First-principles data

Calculations on an In atom (bonded to 5 O; to 6 O without the defect; 2.50 Å from the defect) at an O vacancy (charge 0; the missing O was bonded to 2 In and 1 Zn; nearest metals In at 1.8 Å, Zn at 2.2 Å, In at 2.5 Å, Ga at 3.3 Å and In at 3.6 Å) in underdense amorphous InGaZnO4 of density 4.75 g/cm³ with HSE06 on r²SCAN geometries (remark: such values missed their lab check, which had only other elements; a learned potential made the glass; includes a lasting rearrangement of the glass) yield a QCC C_Q for In-115 of 250 MHz.
Calculations on an In atom (neighbours O at 2.08, 2.19, 2.21, 2.23 and 2.48 Å; H at 1.82 Å; nearest metal In at 3.29 Å; 1.82 Å from the defect) at interstitial H (charge -1; as H on metal; nearest metals In at 1.8 Å, In at 2.0 Å, In at 3.1 Å, In at 3.4 Å and In at 3.4 Å) in a-In2O3 with DFT (r2SCAN) (remark: such values missed their lab check, which had only other elements; a learned potential made the glass; usually not the lowest form at this charge; includes a lasting rearrangement of the glass) yield a QCC C_Q for In-115 of -322 MHz and a η_Q of 0.83.